DFT results

DFT (r2SCAN) run on Na3AsS4 (Pmn21), on the lattice of Ag3AsS4 (remark: without LO-TO splitting) finished: highest optical phonon frequency at Γ = 440 cm-1
HISS run on CrFe2Pd2 (I4/mmm) (remark: doubtful: the cell isn't fully relaxed) finished: theoretical band gap = 0.00 eV
hybrid DFT (HSE06) run on AgInTe2O8 (C2/m), +1.5% biaxial strain parallel to (001) finished: lattice parameter a = 9.224 angstrom, b-axis lattice constant = 5.991 angstrom, c = 7.752 angstrom, ρ_calc = 4.719 g/cm^3, average nearest-neighbor distance ⟨dNN⟩ = 1.867 angstrom, min. Te–1NN distance = 1.788 angstrom
vdW-DF2 run on PbZn3SSe3 (P3m1), at the lattice parameters of CdZn3SSe3 finished: theoretical min. direct gap = 1.458 eV
SCAN+rVV10 run on Au2SiTe3 (Cmc21) finished: theoretical min. direct gap = 1.136 eV
DFT (r2SCAN) run on NbTiSiGe3 (C2) finished: bulk resistivity at room temperature = 18.8 μΩ·cm
DFT (r2SCAN) run on ZnC4H4S4 (C2) (remark: without LO-TO splitting) finished: highest optical phonon frequency at Γ = 3086 cm-1
HSEsol run on W4NbC5 (Amm2) finished: theoretical band gap = 0.00 eV